When vacant triply coordinated oxygen site next to a single Mg atom in HfO$_2$ with Δμ(O) set to −2 eV is calculated with VASP (HSE06 single points, Freysoldt), the depth of the first electron is 1.29 eV, the correlation energy U is 0.719 eV and the binding energy is 1.87 eV.